First-principles data

Compound  Case  Theory  Remark  Result
rocksalt-structured AlN with 16.7% of its cation sites taken by Ca and 16.7% by Hf  zero external stress, random alloy modelled by one Al32Ca8Hf8N48 SQS  HSE06 on r2SCAN+rVV10 geometries  this method missed its lab check  computed bandgap energy (counting any defect levels) 2.8 eV
La,Ce-codoped polar orthorhombic (Pca2_1) HfO2 with La on 12.5% and Ce on 6.25% of the cation sites and compensating vacancies on 3.12% of the O sites  zero external stress, random alloy modelled by one Hf26La4Ce2O62 SQS  LDA  not checked against measurements; the polar phase is strongly distorted  computed bandgap energy (counting any defect levels) 1.7 eV
(Y, F) co-doped rutile TiO2 with 1 Y replacing Ti and 1 F replacing O in 8 formula units  most stable of the configurations tested, unstressed, monoclinic Cm  HSE06 on r2SCAN+rVV10 geometries  not checked against measurements  computed bandgap energy 3.7 eV
t-phase Hf0.5Zr0.5O2 (space group P42/nmc) with 12.5 cation% Al and 6.25 cation% W  zero external stress, random alloy modelled by one Hf13Zr13Al4W2O64 SQS  LDA  not checked against measurements; the tetragonal cell is distorted, and is tetragonal only on average  computed bandgap energy (counting any defect levels) 2.9 eV